According to r2SCAN+rVV10, C₄H₁₆Br₃CeO₄ (P1̄) has a C24 of -2.2 GPa, a C25 of -0.6 GPa, a C26 of 3.2 GPa, a C34 of 3.4 GPa, a C35 of -1.3 GPa and a C36 of 2.5 GPa.

According to DFT (r2SCAN), AmCa₂Na₃O₆ (C2/m) has a magnetic moment per atom of 0.33 Bohr magnetons per atom.

At the DFT (r2SCAN) level, GdTeO₃Br (Pnma) shows a m_h* along a of 5.6 m0, an effective hole mass along the crystallographic c axis of 6.0 m0 and a hole effective mass along b of 9.3 m0.

According to r2SCAN+rVV10, TlNaB₂Br₈ (R3̄) has a formation energy of -0.83 eV per atom.